Calculated properties

SrPo in Fm-3m, (001) surface, 10.1 Å film / HISS+SOC / electron affinity: 2.23 eV
In2S2Se, two-dimensional crystal / PBEsol+D3(BJ) / electron affinity: 5.89 eV
vanadium(V) oxide in No. 12, two-dimensional crystal, layer count 1 / HSE06+D3 / electron affinity: 6.21 eV; vs measured: V2O5 (Pmmn): electron affinity = 6.46 eV
(010) tantalum dioxide surface in No. 14, thickness t = 4.8 Å / optB88-vdW / electron affinity: 4.37 eV